Calculated properties

compound  functional  result
Si¹⁺–O–Si⁴⁺ pathway for silicon migration (across 17, Si–O–Si angle of 139°) in model A of the interface between (111) silicon and SiO2  PET-MAD (a learned potential)  defect formation energy relative to the atom in c-Si 3.14 eV; final-state energy relative to the initial state of the hop 0.721 eV
(10-13) ruthenium grain boundary decorated with O interstitials in voids 1 and 2 and a substitutional O atom on the compressed lattice site  LDA (CP2K, unrelaxed, minimal basis)  GB resistance-area product (RA) 0.6123 fΩ m²
loss of CF2 from (H3SiO)3Si–CF3  MP2 (Psi4)  activation energy E_a 1.500 eV; reaction energy 0.715 eV
adsorbed oxygen on a single-layer Ru skin on Ir(111) (slab strained by -3.8%)  r²SCAN (VASP, free layers: 2, k points: 12, layers: 4, spin orbit: False)  adsorption energy of atomic oxygen at 1/4 monolayer coverage -2.81 eV; energy of adsorption of additional oxygen from 1/4 up to 1/2 monolayer coverage -2.47 eV; change in work function at a coverage of 1/4 monolayer 0.38 eV; vertical vibrational frequency of oxygen at a coverage of 1/4 monolayer 541 1/cm
Σ13(510) W grain boundary co-doped with H in interstitial position 1 and F on the open W site  PET-MAD (a learned potential)  ΔE_seg per defect -2.31 eV; excess volume per unit grain boundary area 1.19 Å
Σ7(123) molybdenum grain boundary containing an interstitial sulfur impurity at site 1  LDA (SIESTA, on a learned potential's structure, single-ζ)  GB resistance-area product (RA) 0.9079 fΩ m²
oxygen on a monolayer of Pd on Ru(0001), after 100 L of O2 at 300 K  kinetic Monte Carlo on r²SCAN (our DFT code)  oxygen coverage 0.00 ML
Sn_Si defect coordinated to 2 Ti and 4 Si at site 4 in plane 2 of Si/a-Ti0.50Si0.50 junction sample 9  HSE06 + spin-orbit coupling  segregation energy with respect to a bulk site -0.573 eV; electron SBH shift 0.189 eV
oxygen on a monolayer of W on Os(0001)  the mean of r²SCAN and BEEF-vdW  adsorption energy of atomic oxygen at 1/4 monolayer coverage -4.19 eV; energy of adsorption of additional oxygen from 1/4 up to 1/2 monolayer coverage -4.27 eV; O adsorption energy (θ = 1/2 → 1 ML) -3.83 eV; change in work function at a coverage of 1/4 monolayer -0.24 eV; vertical vibrational frequency of oxygen at a coverage of 1/4 monolayer 544 1/cm; energy of interchanging the first and second layers of the O-covered surface 0.63 eV atom⁻¹
elementary silicon diffusion step at -0.1% strain across the O–Sn–O unit, with Si(IV) replaced by Sn, at the SiO2-on-Si(110) boundary (structural model A, around site 8, 129° and 153° Si–O–Si bridges)  PET-MAD (a learned potential)  defect formation energy relative to the atom in c-Si 1.77 eV; final-state energy relative to the initial state of the hop 1.05 eV
Se dopant occupying Si site 1 in the amorphous Ti0.50Si0.50 contact film on Si (wide sample 1, neighboring atoms: 4 Ti and 3 Si)  HSE06 + spin-orbit coupling  segregation energy with respect to a bulk site -1.67 eV; electron SBH shift -0.0443 eV
interstitial B in the amorphous film of an a-Ti0.50(Si,Ge)0.50/Si0.5Ge0.5 contact (site 3, 1 Ti, 2 Ge and 1 Si neighbors, sample 4)  HSE06 + spin-orbit coupling  segregation energy with respect to a bulk site -0.912 eV; electron SBH shift 0.187 eV
O2 on a monolayer of Re on Ir(111) at -3.6% strain, with oxygen at 3/4 ML  the mean of r²SCAN and BEEF-vdW  energy barrier for O2 dissociation 0.41 eV; dissociative adsorption energy of O2 -5.02 eV
In for Si in plane 4 (site 8, with 4 Si as neighbours) at a contact of amorphous Ti0.50Si0.50 on Si, wide sample 9  r²SCAN (VASP, relaxed, force limit: 0.01, spin orbit: False)  segregation energy with respect to a bulk site -0.659 eV; electron SBH shift 0.327 eV; added volume ΔV from the dopant 8.56 Å³
H3CH2Si–Cl bond activation via SiH(NH2) insertion  MP2 (Psi4, basis: jun-cc-pV(Q+d)Z)  binding energy of the pre-reaction complex 12.01 kJ mol⁻¹; energy of the insertion transition state relative to the free reactants 28.32 kJ mol⁻¹; product energy relative to separated reactants -165.38 kJ mol⁻¹
As diffusion path Se–O–Si⁴⁺ across bridge 6 (∠Si–O–Si = 131°) in Si(110)/SiO2 interface model A with Se substituting for Si³⁺  HSE06 hybrid DFT  defect formation energy relative to the atom in c-Si 0.852 eV; final-state energy relative to the initial state of the hop -1.22 eV; E_mig 0 eV